DFT results

Q: What does r2SCAN+U+rVV10 and HSE06 give for CoMnS2 [No. 115]?
A: The elastic constant C11 is 68.4 GPa, the elastic constant C12 is 59.2 GPa, the elastic constant C13 is 24.3 GPa, the elastic constant C33 is 22.9 GPa, the elastic constant C44 is 20.4 GPa and the elastic constant C66 is 46.9 GPa.

Task: estimate the r2SCAN result for Ge2MgNa4Se6 [No. 5].
Answer: elastic constant C44 16.7 GPa, elastic constant C55 21.1 GPa, elastic constant C66 19.3 GPa, elastic constant C15 -0.6 GPa, elastic constant C25 2.8 GPa and elastic constant C35 0.0 GPa

Q: What does r2SCAN give for Au3Sb4Tb3 [No. 220]?
A: The elastic constant C11 is 144 GPa, the elastic constant C12 is 60.0 GPa and the elastic constant C44 is 45.1 GPa.

Task: estimate the r2SCAN+rVV10 and r2SCAN result for defect stannite zinc indium selenide [No. 121].
Answer: elastic constant C11 54.5 GPa, elastic constant C12 32.6 GPa, elastic constant C13 31.0 GPa, elastic constant C33 54.6 GPa, elastic constant C44 28.8 GPa and elastic constant C66 31.4 GPa

Q: What does r2SCAN give for kesterite-type Ag2GeS4Zn?
A: The elastic constant C16 is -0.5 GPa.

Q: What does r2SCAN and HSE06 give for BaCuTe2O7 [Ama2]?
A: The elastic constant C11 is 253 GPa, the elastic constant C12 is 58.5 GPa, the elastic constant C13 is 63.9 GPa, the elastic constant C22 is 96.8 GPa, the elastic constant C23 is 31.1 GPa and the elastic constant C33 is 260 GPa.

Task: estimate the r2SCAN+rVV10 and r2SCAN result for Ag2CaS4Sn [No. 121].
Answer: elastic constant C11 70.5 GPa, elastic constant C12 63.9 GPa, elastic constant C13 48.5 GPa, elastic constant C33 43.9 GPa, elastic constant C44 13.0 GPa and elastic constant C66 11.1 GPa

Q: What does r2SCAN give for zirconium tungstate (ZrW2O8) [No. 31]?
A: The elastic constant C11 is 127 GPa, the elastic constant C12 is 64.8 GPa, the elastic constant C13 is 49.3 GPa, the elastic constant C22 is 94.2 GPa, the elastic constant C23 is 53.8 GPa and the elastic constant C33 is 138 GPa.

Task: estimate the r2SCAN result for K2TiSi3O9 [R3].
Answer: elastic constant C11 115 GPa, elastic constant C12 30.4 GPa, elastic constant C13 17.6 GPa, elastic constant C33 90.0 GPa, elastic constant C44 46.2 GPa and elastic constant C14 -6.3 GPa

Task: estimate the r2SCAN result for Mg2ZnMoO6 [R3].
Answer: elastic constant C15 1.4 GPa

Task: estimate the r2SCAN and HSE06 result for BBaCuLaO5 [No. 100].
Answer: elastic constant C11 250 GPa, elastic constant C12 89.4 GPa, elastic constant C13 61.1 GPa, elastic constant C33 165 GPa, elastic constant C44 45.6 GPa and elastic constant C66 68.8 GPa

Task: estimate the r2SCAN result for Al2Se6Zn3 [No. 146].
Answer: elastic constant C11 77.9 GPa, elastic constant C12 30.3 GPa, elastic constant C13 23.9 GPa, elastic constant C33 107 GPa, elastic constant C44 23.3 GPa and elastic constant C14 0.1 GPa

Q: What does r2SCAN+rVV10 and r2SCAN give for C4CsF9O3S [No. 4]?
A: The elastic constant C44 is 6.3 GPa, the elastic constant C55 is 3.4 GPa, the elastic constant C66 is 11.5 GPa, the elastic constant C15 is 0.9 GPa, the elastic constant C25 is -0.3 GPa and the elastic constant C35 is -1.7 GPa.

Task: estimate the r2SCAN result for SrCa(O2)2 [C2].
Answer: elastic constant C46 1.4 GPa

Q: What does r2SCAN+rVV10 and r2SCAN give for mercury telluride (HgTe) [No. 154]?
A: The elastic constant C11 is 43.3 GPa, the elastic constant C12 is 11.6 GPa, the elastic constant C13 is 20.5 GPa, the elastic constant C33 is 50.9 GPa, the elastic constant C44 is 19.0 GPa and the elastic constant C14 is 10.0 GPa.

Q: What does r2SCAN+rVV10 and r2SCAN give for Se4SnSr3 [No. 25]?
A: The elastic constant C44 is 16.5 GPa, the elastic constant C55 is 43.4 GPa and the elastic constant C66 is 17.9 GPa.